Relaxed structures from a DFT study of Ge on As's site at the Ga core of the 30° Shockley partial in GaAs (F-43m)

They can include metastable forms and reference structures, such as a clean host or a free molecule. Learned potentials proposed many of the starting structures, and made any amorphous part.

The defect in the perfect supercell (As287Ga288Ge), relaxed in r2SCAN:
576
Lattice="20.8284 -19.6372 0 20.8284 19.6372 0 0 0 16.0337" pbc="T T T"
As 20.829 -17.182 0
Ga 23.141 -16.364 0
As 16.2 -13.909 0
As 23.142 -13.909 0
Ga 18.514 -13.092 0
Ga 25.455 -13.091 0
As 11.571 -10.637 0
As 18.514 -10.636 0
As 25.455 -10.637 0.001
Ga 13.885 -9.82 0
Ga 20.828 -9.819 0.001
Ga 27.769 -9.816 0
As 13.885 -7.364 0
As 20.828 -7.364 0.001
As 27.772 -7.363 0.001
Ga 9.256 -6.546 0
Ga 16.2 -6.546 0
Ga 23.143 -6.546 0.001
As 9.257 -4.09 0
As 16.199 -4.09 0
As 23.142 -4.091 0
As 30.087 -4.085 0.012
Ga 4.627 -3.272 0
Ga 11.571 -3.273 0
Ga 18.514 -3.273 0
Ga 25.459 -3.276 -0.001
As 4.628 -0.817 0
As 11.571 -0.817 0
As 18.515 -0.818 0
As 25.46 -0.82 0
As 32.396 -0.827 0.009
Ga -0.003 -0.001 0
Ga 6.941 0 0
Ga 13.885 0.001 0
Ga 20.83 0 0
As 6.942 2.455 0
As 13.886 2.457 0
As 20.829 2.455 0
As 27.774 2.451 0
As 34.715 2.451 -0.001
Ga 9.256 3.274 0
Ga 16.2 3.274 0
Ga 23.145 3.272 0
Ga 30.089 3.269 -0.001
Ga 37.027 3.27 -0.001
As 9.256 5.728 0
As 16.2 5.729 -0.001
As 23.143 5.728 0
As 30.086 5.727 0
Ga 11.57 6.549 0.001
Ga 18.514 6.549 0
Ga 25.458 6.545 0
Ga 32.4 6.543 0
As 11.572 9.002 -0.001
As 18.512 9.003 -0.001
As 25.457 9 0
Ga 13.887 9.822 0.007
Ga 20.826 9.821 0
Ga 27.77 9.818 0
As 20.826 12.275 -0.001
As 27.771 12.274 0
Ga 16.188 13.101 0.001
Ga 23.14 13.093 0
As 23.143 15.547 -0.001
Ga 18.514 16.36 0.007
Ga 19.669 -16.366 2.004
As 19.67 -13.91 2.004
As 26.614 -13.908 2.004
Ga 15.042 -13.093 2.004
Ga 21.984 -13.092 2.005
As 15.042 -10.636 2.005
As 21.984 -10.637 2.005
As 28.929 -10.635 2.004
Ga 10.414 -9.82 2.004
Ga 17.356 -9.819 2.005
Ga 24.298 -9.819 2.005
Ga 31.243 -9.812 2.002
As 10.414 -7.364 2.004
As 17.356 -7.363 2.005
As 24.299 -7.364 2.005
As 31.246 -7.358 2
Ga 12.728 -6.546 2.004
Ga 19.671 -6.546 2.005
Ga 26.614 -6.546 2.004
Ga 33.564 -6.539 1.997
As 5.786 -4.09 2.004
As 12.728 -4.09 2.004
As 19.67 -4.091 2.004
As 26.607 -4.092 2.009
As 33.548 -4.084 2.008
Ga 8.099 -3.273 2.004
Ga 15.042 -3.273 2.004
Ga 21.986 -3.274 2.005
Ga 28.922 -3.28 2.003
Ga 35.867 -3.284 1.995
As 1.158 -0.817 2.004
As 8.1 -0.817 2.004
As 15.043 -0.817 2.004
As 21.987 -0.819 2.004
As 28.931 -0.821 2.005
As 35.869 -0.823 1.999
Ga 3.47 0.001 2.005
Ga 10.413 0.001 2.005
Ga 17.358 0 2.004
Ga 24.303 -0.002 2.004
Ga 31.247 0.001 2.001
Ga 38.181 -0.005 2.001
As 3.471 2.456 2.004
As 10.414 2.456 2.004
As 17.358 2.455 2.004
As 24.301 2.453 2.004
As 31.242 2.459 2.007
As 38.185 2.453 2.003
Ga 5.785 3.274 2.005
Ga 12.728 3.274 2.005
Ga 19.672 3.274 2.004
Ga 26.617 3.27 2.004
Ga 33.558 3.269 2.002
As 12.728 5.729 2.005
As 19.671 5.729 2.003
As 26.615 5.726 2.004
As 33.557 5.727 2.004
Ga 8.099 6.549 2.004
Ga 15.044 6.544 2.006
Ga 21.986 6.547 2.004
Ga 28.929 6.544 2.004
As 15.045 8.996 2.007
As 21.985 9.001 2.003
As 28.928 9 2.004
Ga 17.356 9.822 2.005
Ga 24.299 9.819 2.004
As 17.356 12.276 2.002
As 24.299 12.274 2.003
Ga 19.669 13.093 2.005
Ga 26.612 13.092 2.004
As 19.68 15.547 2.007
Ga 21.989 16.364 2.007
As 20.827 -17.183 4.008
Ga 23.141 -16.364 4.008
As 16.199 -13.911 4.008
As 23.142 -13.909 4.008
Ga 18.513 -13.093 4.009
Ga 25.456 -13.09 4.009
As 11.571 -10.637 4.008
As 18.513 -10.637 4.009
As 25.457 -10.636 4.009
Ga 13.885 -9.82 4.009
Ga 20.827 -9.819 4.009
Ga 27.772 -9.817 4.008
As 13.885 -7.364 4.008
As 20.827 -7.364 4.009
As 27.773 -7.362 4.008
Ga 9.256 -6.546 4.008
Ga 16.199 -6.546 4.009
Ga 23.142 -6.546 4.009
Ga 30.089 -6.545 4.005
As 9.258 -4.09 4.008
As 16.198 -4.09 4.008
As 23.138 -4.092 4.011
As 30.086 -4.089 4.008
As 37.028 -4.09 4.006
Ga 4.63 -3.272 4.01
Ga 11.571 -3.273 4.008
Ga 18.513 -3.273 4.008
Ga 25.453 -3.275 4.011
Ga 32.407 -3.28 4.009
As 4.629 -0.817 4.008
As 11.571 -0.817 4.008
As 18.514 -0.818 4.008
As 25.458 -0.819 4.009
As 32.399 -0.82 4.008
As 39.341 -0.819 4.007
Ga -0.003 -0.001 4.008
Ga 6.942 0.001 4.009
Ga 13.885 0.001 4.008
Ga 20.829 0 4.008
Ga 27.774 -0.004 4.008
Ga 34.714 -0.008 4.004
As 6.943 2.456 4.008
As 13.886 2.456 4.008
As 20.829 2.455 4.008
As 27.772 2.453 4.009
As 34.714 2.451 4.008
Ga 9.256 3.275 4.009
Ga 16.201 3.272 4.009
Ga 23.144 3.272 4.008
Ga 30.086 3.273 4.01
Ga 37.027 3.269 4.008
As 9.257 5.73 4.008
As 16.201 5.726 4.01
As 23.143 5.728 4.008
As 30.085 5.73 4.009
Ga 11.571 6.55 4.009
Ga 18.515 6.547 4.009
Ga 25.457 6.545 4.008
Ga 32.4 6.544 4.009
As 11.572 9.004 4.007
As 18.515 9.001 4.008
As 25.457 9 4.008
Ga 13.887 9.821 4.008
Ga 20.828 9.82 4.009
Ga 27.77 9.819 4.008
As 13.886 12.274 4.007
As 20.829 12.274 4.008
As 27.771 12.274 4.008
Ga 16.2 13.092 4.007
Ga 23.142 13.092 4.009
As 23.147 15.547 4.01
Ga 18.513 16.362 4.008
Ga 19.669 -16.366 6.013
As 19.671 -13.91 6.013
As 26.614 -13.908 6.013
Ga 15.042 -13.094 6.013
Ga 21.984 -13.092 6.013
As 15.042 -10.637 6.013
As 21.985 -10.637 6.013
As 28.929 -10.634 6.013
Ga 10.414 -9.819 6.013
Ga 17.356 -9.82 6.013
Ga 24.3 -9.818 6.013
As 10.414 -7.363 6.013
As 17.355 -7.364 6.013
As 24.3 -7.364 6.013
As 31.244 -7.361 6.013
Ga 12.728 -6.546 6.013
Ga 19.67 -6.546 6.013
Ga 26.616 -6.546 6.013
Ga 33.561 -6.546 6.013
As 5.789 -4.09 6.012
As 12.728 -4.09 6.013
As 19.667 -4.091 6.013
As 26.613 -4.091 6.013
As 33.558 -4.091 6.013
Ga 8.101 -3.272 6.013
Ga 15.042 -3.273 6.013
Ga 21.981 -3.273 6.013
Ga 28.931 -3.278 6.014
Ga 35.873 -3.278 6.013
As 1.157 -0.818 6.012
As 8.101 -0.817 6.012
As 15.043 -0.817 6.013
As 21.985 -0.818 6.013
As 28.93 -0.82 6.013
As 35.87 -0.821 6.012
Ga 3.47 0 6.013
Ga 10.414 0.001 6.013
Ga 17.358 -0.001 6.013
Ga 24.301 -0.001 6.013
Ga 31.247 -0.005 6.013
Ga 38.183 -0.004 6.012
As 3.471 2.455 6.012
As 10.414 2.456 6.013
As 17.358 2.454 6.013
As 24.3 2.454 6.013
As 31.243 2.454 6.013
As 38.184 2.453 6.012
Ga 5.784 3.274 6.013
Ga 12.728 3.275 6.013
Ga 19.673 3.273 6.013
Ga 26.615 3.271 6.013
Ga 33.558 3.268 6.013
As 12.728 5.73 6.013
As 19.672 5.728 6.012
As 26.614 5.727 6.013
As 33.557 5.726 6.013
Ga 8.1 6.548 6.013
Ga 15.043 6.547 6.013
Ga 21.987 6.546 6.013
Ga 28.927 6.547 6.013
As 15.043 9.001 6.013
As 21.987 9 6.012
As 28.928 9.002 6.013
Ga 10.416 9.822 6.013
Ga 17.357 9.82 6.013
Ga 24.3 9.819 6.013
As 17.357 12.274 6.013
As 24.3 12.273 6.012
Ga 19.67 13.092 6.013
Ga 26.614 13.092 6.013
As 19.673 15.547 6.012
Ga 21.985 16.364 6.013
As 20.828 -17.183 8.017
Ga 23.141 -16.364 8.017
As 16.199 -13.911 8.017
As 23.142 -13.909 8.017
Ga 18.513 -13.093 8.017
Ga 25.456 -13.09 8.017
As 11.571 -10.637 8.017
As 18.513 -10.637 8.017
As 25.457 -10.636 8.017
Ga 13.885 -9.819 8.017
Ga 20.827 -9.819 8.017
Ga 27.772 -9.816 8.018
As 13.885 -7.363 8.017
As 20.827 -7.364 8.017
As 27.773 -7.362 8.018
Ga 9.256 -6.546 8.017
Ga 16.199 -6.546 8.017
Ga 23.142 -6.546 8.017
Ga 30.089 -6.545 8.021
As 9.258 -4.09 8.017
As 16.199 -4.09 8.017
As 23.138 -4.092 8.015
As 30.086 -4.089 8.018
As 37.029 -4.09 8.019
Ga 4.63 -3.272 8.016
Ga 11.571 -3.273 8.017
Ga 18.513 -3.273 8.018
Ga 25.453 -3.275 8.016
Ga 32.407 -3.28 8.017
As 4.629 -0.817 8.016
As 11.572 -0.817 8.017
As 18.515 -0.818 8.017
As 25.458 -0.819 8.017
As 32.399 -0.82 8.018
As 39.342 -0.819 8.018
Ga -0.003 -0.001 8.017
Ga 6.942 0.001 8.017
Ga 13.885 0.001 8.017
Ga 20.83 0 8.018
Ga 27.775 -0.004 8.019
Ga 34.715 -0.008 8.021
As 6.943 2.456 8.017
As 13.886 2.456 8.017
As 20.829 2.455 8.017
As 27.772 2.453 8.017
As 34.714 2.451 8.017
Ga 9.256 3.275 8.017
Ga 16.201 3.272 8.017
Ga 23.144 3.272 8.018
Ga 30.086 3.274 8.015
Ga 37.027 3.269 8.018
As 9.257 5.73 8.017
As 16.201 5.727 8.016
As 23.143 5.728 8.017
As 30.085 5.73 8.016
Ga 11.571 6.55 8.017
Ga 18.515 6.547 8.017
Ga 25.458 6.545 8.018
Ga 32.4 6.544 8.017
As 11.572 9.004 8.018
As 18.515 9.002 8.017
As 25.457 9 8.017
Ga 13.887 9.821 8.017
Ga 20.828 9.82 8.016
Ga 27.77 9.819 8.018
As 13.886 12.274 8.019
As 20.829 12.274 8.017
As 27.771 12.274 8.017
Ga 16.2 13.092 8.018
Ga 23.142 13.092 8.017
As 23.147 15.547 8.014
Ga 18.513 16.362 8.017
Ga 19.669 -16.366 10.021
As 19.671 -13.91 10.021
As 26.614 -13.908 10.021
Ga 15.043 -13.093 10.021
Ga 21.984 -13.092 10.021
As 15.043 -10.636 10.021
As 21.984 -10.637 10.021
As 28.929 -10.634 10.022
Ga 10.414 -9.82 10.021
Ga 17.357 -9.819 10.021
Ga 24.299 -9.818 10.022
Ga 31.243 -9.812 10.024
As 10.414 -7.364 10.021
As 17.357 -7.363 10.021
As 24.299 -7.364 10.021
As 31.246 -7.358 10.026
Ga 12.728 -6.546 10.021
Ga 19.671 -6.546 10.022
Ga 26.614 -6.546 10.023
Ga 33.564 -6.538 10.029
As 5.786 -4.09 10.021
As 12.728 -4.09 10.021
As 19.671 -4.091 10.021
As 26.607 -4.092 10.018
As 33.548 -4.083 10.018
Ga 8.099 -3.272 10.021
Ga 15.042 -3.273 10.022
Ga 21.986 -3.274 10.022
Ga 28.923 -3.28 10.024
Ga 35.867 -3.284 10.03
As 1.158 -0.817 10.02
As 8.1 -0.817 10.021
As 15.043 -0.817 10.021
As 21.987 -0.818 10.021
As 28.931 -0.821 10.021
As 35.869 -0.823 10.025
Ga 3.47 0.001 10.02
Ga 10.413 0.001 10.021
Ga 17.358 0 10.022
Ga 24.303 -0.002 10.023
Ga 31.247 0.002 10.025
Ga 38.181 -0.005 10.024
As 3.472 2.456 10.021
As 10.414 2.456 10.021
As 17.358 2.455 10.021
As 24.302 2.453 10.021
As 31.242 2.459 10.018
As 38.185 2.453 10.021
Ga 5.785 3.275 10.021
Ga 12.728 3.274 10.021
Ga 19.672 3.274 10.022
Ga 26.617 3.27 10.023
Ga 33.558 3.269 10.023
As 12.729 5.729 10.021
As 19.672 5.729 10.021
As 26.615 5.726 10.021
As 33.557 5.727 10.021
Ga 8.099 6.549 10.021
Ga 15.044 6.545 10.02
Ga 21.986 6.547 10.022
Ga 28.929 6.544 10.022
As 15.045 8.997 10.018
As 21.985 9.001 10.021
As 28.928 9.001 10.021
Ga 17.356 9.822 10.021
Ga 24.299 9.819 10.021
As 17.355 12.276 10.024
As 24.299 12.274 10.021
Ga 19.668 13.093 10.02
Ga 26.613 13.092 10.021
As 19.68 15.547 10.017
Ga 21.989 16.365 10.018
As 20.829 -17.182 12.025
Ga 23.141 -16.364 12.025
As 16.2 -13.909 12.025
As 23.142 -13.909 12.025
Ga 18.514 -13.092 12.025
Ga 25.455 -13.091 12.025
As 11.571 -10.637 12.025
As 18.514 -10.636 12.025
As 25.456 -10.636 12.025
Ga 13.885 -9.82 12.025
Ga 20.828 -9.818 12.025
Ga 27.77 -9.816 12.027
As 13.885 -7.364 12.025
As 20.828 -7.364 12.025
As 27.772 -7.363 12.026
Ga 9.256 -6.546 12.026
Ga 16.2 -6.546 12.026
Ga 23.143 -6.546 12.026
Ga 30.088 -6.539 12.035
As 9.257 -4.09 12.025
As 16.199 -4.09 12.025
As 23.142 -4.091 12.026
As 30.087 -4.085 12.014
As 37.039 -4.081 12.032
Ga 4.627 -3.272 12.025
Ga 11.571 -3.273 12.026
Ga 18.514 -3.273 12.026
Ga 25.459 -3.276 12.028
As 4.628 -0.817 12.025
As 11.571 -0.817 12.025
As 18.515 -0.818 12.025
As 25.46 -0.82 12.026
As 32.396 -0.826 12.015
As 39.344 -0.818 12.026
Ga -0.003 0 12.024
Ga 6.941 0.001 12.025
Ga 13.885 0.001 12.026
Ga 20.83 0 12.026
Ga 27.778 -0.007 12.028
Ga 34.709 -0.011 12.035
As 6.942 2.456 12.025
As 13.886 2.457 12.025
As 20.83 2.455 12.025
As 27.774 2.451 12.026
As 34.715 2.451 12.025
Ga 9.256 3.274 12.025
Ga 16.2 3.274 12.026
Ga 23.145 3.272 12.026
Ga 30.089 3.269 12.027
Ga 37.027 3.271 12.026
As 9.256 5.728 12.025
As 16.2 5.729 12.025
As 23.143 5.728 12.025
As 30.086 5.727 12.026
Ga 11.57 6.549 12.025
Ga 18.514 6.549 12.025
Ga 25.458 6.545 12.026
Ga 32.4 6.543 12.026
As 11.571 9.003 12.027
As 18.513 9.003 12.026
As 25.457 9.001 12.025
Ga 13.887 9.822 12.02
Ga 20.826 9.821 12.025
Ga 27.77 9.818 12.026
As 13.881 12.268 12.033
As 20.827 12.275 12.025
As 27.771 12.274 12.025
Ga 16.188 13.102 12.025
Ga 23.14 13.093 12.025
As 23.143 15.547 12.025
Ga 18.515 16.361 12.018
Ga 32.424 -3.299 12.066
Ga 19.673 -16.36 14.029
As 19.673 -13.906 14.029
As 26.61 -13.912 14.03
Ga 15.043 -13.094 14.03
Ga 21.986 -13.089 14.03
As 15.043 -10.637 14.03
As 21.986 -10.635 14.03
As 28.922 -10.643 14.03
Ga 10.414 -9.82 14.03
Ga 17.357 -9.819 14.03
Ga 24.3 -9.817 14.03
Ga 31.233 -9.819 14.03
As 10.414 -7.364 14.03
As 17.357 -7.363 14.03
As 24.3 -7.363 14.03
As 31.248 -7.374 14.03
Ga 12.728 -6.546 14.03
Ga 19.671 -6.546 14.03
Ga 26.616 -6.546 14.03
Ga 33.55 -6.498 14.03
As 5.786 -4.09 14.029
As 12.728 -4.09 14.029
As 19.671 -4.091 14.03
As 26.618 -4.091 14.03
Ge 33.56 -4.087 14.031
Ga 8.099 -3.272 14.03
Ga 15.042 -3.273 14.03
Ga 21.986 -3.274 14.03
Ga 28.941 -3.285 14.03
Ga 35.825 -3.29 14.029
As 1.156 -0.818 14.029
As 8.1 -0.817 14.029
As 15.043 -0.817 14.029
As 21.987 -0.819 14.03
As 28.936 -0.825 14.03
As 35.887 -0.821 14.029
Ga 3.468 -0.001 14.029
Ga 10.413 0.001 14.03
Ga 17.358 0 14.03
Ga 24.303 -0.003 14.03
Ga 31.257 -0.013 14.03
Ga 38.183 0.006 14.029
As 31.244 2.45 14.029
As 3.47 2.454 14.029
As 10.414 2.457 14.029
As 17.358 2.455 14.029
As 24.302 2.453 14.03
As 38.191 2.462 14.029
Ga 5.783 3.271 14.03
Ga 12.728 3.275 14.03
Ga 19.672 3.274 14.03
Ga 26.617 3.27 14.03
Ga 33.558 3.268 14.03
As 12.728 5.731 14.029
As 19.671 5.729 14.029
As 26.615 5.726 14.03
As 33.557 5.726 14.03
Ga 8.095 6.543 14.03
Ga 21.986 6.547 14.03
Ga 28.929 6.544 14.03
Ga 15.042 6.55 14.03
As 15.041 9.004 14.03
As 21.985 9.002 14.029
As 28.928 9.001 14.03
Ga 17.353 9.826 14.029
Ga 24.298 9.819 14.03
As 17.351 12.28 14.029
As 24.299 12.274 14.029
Ga 19.664 13.095 14.029
Ga 26.612 13.092 14.03
As 19.671 15.549 14.029
Ga 21.982 16.364 14.029
Ga 30.088 -6.539 16.025
As 37.039 -4.082 16.026
Ga 32.423 -3.299 15.996
As 39.344 -0.819 16.032
Ga 27.778 -0.007 16.032
Ga 34.709 -0.012 16.023
As 13.881 12.268 16.025
